oxygen-vacancy–nitrogen complex near the interface of an amorphous SiO2 film on amorphous InGaZnO4, 0.3 Å into the amorphous SiO2 from interface 1 by TASK (remark: one site in one model; a metastable level in HSE06; the defect moves or rebonds away from this site; includes a wider rearrangement of the stack; the same calculation in HSE06 missed its lab check) => Fermi level above the amorphous InGaZnO4 VBM at which charge states +3 and +2 have equal formation energy 1.36 eV
defect complex of N_O and H near the interface of amorphous Al2O3 on amorphous InGaZnO4, 0.6 Å into the amorphous InGaZnO4 from interface 2 by TASK (remark: one site in one model; a metastable level in HSE06; the glass itself may hold the carrier; the passivant doesn't stay bonded at the defect; the same calculation in HSE06 missed its lab check) => Fermi level above the amorphous InGaZnO4 VBM at which charge states +2 and +1 have equal formation energy 0.55 eV, Fermi level above the amorphous InGaZnO4 VBM at which charge states +1 and 0 have equal formation energy 0.02 eV